Computed values

Calculations on WS2 in P42/mnm with DFT-LDA yield a lowest Γ-point phonon frequency excluding acoustic modes (imaginary reported as negative) of -70.86 cm⁻¹.
With GGA-PBE, we obtain for sodium manganese trifluoride (NaMnF3) in Pm-3m (remark: not the ground state) a lowest Γ-point phonon frequency excluding acoustic modes (imaginary reported as negative) of -105.8 cm⁻¹.
With PET-OMAD-S (machine-learned potential), we obtain for Ag3Pd3AuSb in Pmmm a lowest Γ-point phonon frequency excluding acoustic modes (imaginary reported as negative) of 66.30 cm⁻¹.
With PET-OMat-S (machine-learned potential), we obtain for GeSiO4 in Cmmm (+2% equibiaxial strain in (001)) a lowest Γ-point phonon frequency excluding acoustic modes (imaginary reported as negative) of 205.5 cm⁻¹.
Calculations on SnSi3Ge4 in Amm2 (-1% equibiaxial strain in (001)) with CHGNet 0.3.0 (machine-learned potential) yield a lowest Γ-point phonon frequency excluding acoustic modes (imaginary reported as negative) of 27.25 cm⁻¹.
Calculations on CuPt-ordered GaAlAs2 (-1.5% uniaxial strain parallel to [0001]) with DFT-LDA yield a lowest Γ-point phonon frequency excluding acoustic modes (imaginary reported as negative) of 61.64 cm⁻¹.
With PET-OMAD-S (machine-learned potential), we obtain for InGa2AlSb4 in Pm a lowest Γ-point phonon frequency excluding acoustic modes (imaginary reported as negative) of 35.06 cm⁻¹.
With rVV10, we obtain for bismuth telluroiodide (BiTeI) in P6_3mc a lowest Γ-point phonon frequency excluding acoustic modes (imaginary reported as negative) of 19.33 cm⁻¹.
Calculations on the magnesium zinc silicide MgZnSi in P-6m2 with PET-MAD-S 1.6 (machine-learned potential) (remark: doubtful: it relaxed to a cell whose proportions differ from the given one's by over 8%) yield a lowest Γ-point phonon frequency excluding acoustic modes (imaginary reported as negative) of -58.79 cm⁻¹.
Calculations on the copper cadmium titanium sulfide Cu2CdTiS4 in I-42m (-0.75% equibiaxial strain in (110)) with PET-MAD-S 1.6 (machine-learned potential) yield a lowest Γ-point phonon frequency excluding acoustic modes (imaginary reported as negative) of 56.90 cm⁻¹.
Calculations on monoclinic HfO2 in P21/c with r2SCAN meta-GGA yield a lowest Γ-point phonon frequency excluding acoustic modes (imaginary reported as negative) of 112.7 cm⁻¹.
Calculations on wurtzite boron phosphide (P = 7.5 GPa) with WC yield a lowest Γ-point phonon frequency excluding acoustic modes (imaginary reported as negative) of 203.3 cm⁻¹.
Calculations on zinc arsenide (Zn3As2) in P4_2/nmc (using the Zn3P2 cell parameters) with GGA-PBE yield a lowest Γ-point phonon frequency excluding acoustic modes (imaginary reported as negative) of -46.41 cm⁻¹.
Calculations on GaAlAsSb in Pmm2 (-1% equibiaxial strain in (001)) with DFT-LDA yield a lowest Γ-point phonon frequency excluding acoustic modes (imaginary reported as negative) of 63.74 cm⁻¹.
With PET-MAD-S 1.6 (machine-learned potential), we obtain for TaNbS8 in P422 a lowest Γ-point phonon frequency excluding acoustic modes (imaginary reported as negative) of 80.39 cm⁻¹.
With GGA-PBEsol, we obtain for rock-salt germanium carbide (+1.5% equibiaxial strain in (001)) a lowest Γ-point phonon frequency excluding acoustic modes (imaginary reported as negative) of 29.47 cm⁻¹.